Computed values

DFT-PBE run on GaAlSe₃ (R32) finished: volume = 21.7 Å³/atom
DFT-PBEsol run on ScZnInO4 (R3m), -0.8% uniaxial strain along [11-20] finished: volume = 12.5 Å³/atom